Computed values

formula; space group; case; functional; specific surface energy [J/m2]
ordered MnGa0.5Al0.5; Pmmm; (110) slab, film thickness 13.0 Å; PET-OMat-S (machine-learned potential); 1.41